First-principles data

We ran PBE0-D3(BJ)//ωB97X-D3(BJ) on the splitting of a free SeI₄ molecule into neutral SeI₃ and I fragments (remark: not checked against measurements) and found that its dissociation energy at 0 K is 0.67 eV. When the splitting of a free H₃PO₃ molecule into neutral HOPHO₂ and H fragments (parent molecule: phosphonic acid) is calculated with r2SCAN-D4//ωB97X-D3(BJ) (remark: not checked against measurements), the dissociation energy at 0 K is 4.47 eV. When the splitting of a free MnOF₂ molecule into neutral MnF₂ and O fragments is calculated with CCSD(T)//ωB97X-D3(BJ) (remark: not checked against measurements; some of this molecule's thresholds have a large triples correction; spin-contaminated), the dissociation energy at 0 K is 2.63 eV. We ran r2SCAN-D4//ωB97X-D3(BJ) on the splitting of a free GaHFCl molecule into neutral GaFCl and H fragments (remark: not checked against measurements) and found that its dissociation energy at 0 K is 3.22 eV. We ran r2SCAN-D4//ωB97X-D3(BJ) on the ZrCl₃ + O₂CH dissociation channel of the isolated ZrCl₃(O₂CH) molecule (remark: not checked against measurements) and found that its dissociation energy at 0 K is 5.00 eV. We ran B2GP-PLYP-D3(BJ)//ωB97X-D3(BJ) on the gas-phase dissociation nBuSH → CH2CH2SH + C2H5 (parent molecule: 1-butanethiol) (remark: not checked against measurements) and found that its dissociation energy at 0 K is 3.58 eV. We ran ωB97M-V//ωB97X-D3(BJ) on the gas-phase dissociation acnac → CH3NCCHC(O)CH3 + CH3 (parent molecule: the neutral radical of the 4-methylamino-3-penten-2-onato ligand) (remark: not checked against measurements) and found that its dissociation energy at 0 K is 1.61 eV. We ran PBE0-D3(BJ)//ωB97X-D3(BJ) on the splitting of a free Se(SiH₃)Cl molecule into neutral Se(SiH₃) and Cl fragments (remark: not checked against measurements) and found that its dissociation energy at 0 K is 2.57 eV. When the Hf(NCO)₂ + NCO dissociation channel of the isolated Hf(NCO)₃ molecule is calculated with r2SCAN-D4//ωB97X-D3(BJ) (remark: not checked against measurements), the dissociation energy at 0 K is 5.48 eV. We ran r2SCAN-D4//ωB97X-D3(BJ) on the RhO + OH dissociation channel of the isolated RhO(OH) molecule (remark: not checked against measurements) and found that its dissociation energy at 0 K is 3.28 eV. When the gas-phase dissociation TiCl2(NEt2) → TiCl(NEt2) + Cl is calculated with PBE0-D3(BJ)//ωB97X-D3(BJ) (remark: not checked against measurements), the dissociation energy at 0 K is 4.76 eV. We ran PBE0-D3(BJ)//ωB97X-D3(BJ) on the gas-phase dissociation Si(nPr)Cl2 → Si(nPr)Cl + Cl (remark: not checked against measurements) and found that its dissociation energy at 0 K is 3.57 eV. We ran PBE0-D3(BJ)//ωB97X-D3(BJ) on the gas-phase dissociation SiCl(NH2)3 → Si(NH2)3 + Cl (remark: not checked against measurements) and found that its dissociation energy at 0 K is 4.99 eV. We ran ωB97M-V//ωB97X-D3(BJ) on the splitting of a free TeO₂Br molecule into neutral TeO₂ and Br fragments (remark: not checked against measurements) and found that its dissociation energy at 0 K is 0.68 eV. When the gas-phase dissociation CI2 → CI + I is calculated with PBE0-D3(BJ)//ωB97X-D3(BJ) (remark: not checked against measurements), the dissociation energy at 0 K is 2.16 eV. We ran B2GP-PLYP-D3(BJ)//ωB97X-D3(BJ) on the gas-phase dissociation PH2(NEtMe) → PH2 + NEtMe (remark: not checked against measurements) and found that its dissociation energy at 0 K is 2.73 eV. We ran CCSD(T)//ωB97X-D3(BJ) on the gas-phase dissociation Al(MeCp) → Al + MeCp (remark: not checked against measurements) and found that its dissociation energy at 0 K is 3.94 eV. We ran PBE0-D3(BJ)//ωB97X-D3(BJ) on the gas-phase dissociation Ir(chd) → Ir + chd (chd: 1,3-cyclohexadiene) (remark: not checked against measurements; includes a large, rough spin-orbit shift) and found that its dissociation energy at 0 K is 2.36 eV. When the gas-phase dissociation GaH2(NMe3) → GaH(NMe3) + H is calculated with B2GP-PLYP-D3(BJ)//ωB97X-D3(BJ) (remark: not checked against measurements), the dissociation energy at 0 K is 1.96 eV. When the gas-phase dissociation SiMe(NC4H8) → SiMe + NC4H8 (ligand: pyrrolidino) is calculated with CCSD(T)//ωB97X-D3(BJ) (remark: not checked against measurements), the dissociation energy at 0 K is 4.04 eV. We ran r2SCAN-D4//ωB97X-D3(BJ) on the gas-phase dissociation AlMe2(NCO) → AlMe(NCO) + CH3 (remark: not checked against measurements) and found that its dissociation energy at 0 K is 3.29 eV. When the gas-phase dissociation Se(iPr)2 → Se(iPr) + iPr is calculated with PBE0-D3(BJ)//ωB97X-D3(BJ) (remark: not checked against measurements), the dissociation energy at 0 K is 2.45 eV. We ran ωB97M-V//ωB97X-D3(BJ) on the gas-phase dissociation InMe(NEtMe) → InMe + NEtMe (remark: not checked against measurements) and found that its dissociation energy at 0 K is 1.03 eV. When the splitting of a free TaOF₂ molecule into neutral TaF₂ and O fragments is calculated with B2GP-PLYP-D3(BJ)//ωB97X-D3(BJ) (remark: not checked against measurements; a ground state's spin is unsure), the dissociation energy at 0 K is 8.15 eV. When the splitting of a free C₂F₅Cl molecule into neutral CF₂ClCF₂ and F fragments (parent molecule: chloropentafluoroethane) is calculated with r2SCAN-D4//ωB97X-D3(BJ) (remark: not checked against measurements), the dissociation energy at 0 K is 5.13 eV. We ran B2GP-PLYP-D3(BJ)//ωB97X-D3(BJ) on the gas-phase dissociation NbEtF4 → NbF4 + C2H5 (remark: not checked against measurements) and found that its dissociation energy at 0 K is 2.24 eV. When the gas-phase dissociation LaH(vinyl)2 → La(vinyl)2 + H is calculated with r2SCAN-D4//ωB97X-D3(BJ) (remark: not checked against measurements), the dissociation energy at 0 K is 2.85 eV. When the gas-phase dissociation c-C4F8O → C4F7O (SMILES F[C]1OC(F)(F)C(F)(F)C1(F)F) + F (parent molecule: octafluorotetrahydrofuran) is calculated with r2SCAN-D4//ωB97X-D3(BJ) (remark: not checked against measurements), the dissociation energy at 0 K is 5.04 eV. We ran r2SCAN-D4//ωB97X-D3(BJ) on the gas-phase dissociation Mg(OH)(OiPr) → Mg(OiPr) + OH (remark: not checked against measurements) and found that its dissociation energy at 0 K is 4.42 eV. When the splitting of a free BrO₂ molecule into neutral BrO and O fragments is calculated with PBE0-D3(BJ)//ωB97X-D3(BJ) (remark: not checked against measurements), the dissociation energy at 0 K is 2.05 eV. We ran r2SCAN-D4//ωB97X-D3(BJ) on the gas-phase dissociation InMe2(SMe) → InMe(SMe) + CH3 (remark: not checked against measurements) and found that its dissociation energy at 0 K is 2.37 eV. When the gas-phase dissociation SnCpCl3 → SnCpCl2 + Cl is calculated with r2SCAN-D4//ωB97X-D3(BJ) (remark: not checked against measurements), the dissociation energy at 0 K is 3.48 eV.